BiGaZr6 (Pm-3, cubic)
functional: r2SCAN meta-GGA
average Bader volume of Zr: 19.9 Å3
average Bader volume of Ga: 25.8 Å3
average Bader volume of Bi: 30.8 Å3

Ca8PtN4 (F-43m)
functional: r2SCAN meta-GGA
energy above the hull (EAH): 88 meV atom⁻¹
cohesive energy: 4.04 eV/atom
calculated density: 3.24 g/cc
SOC-corrected formation energy: -0.828 eV/atom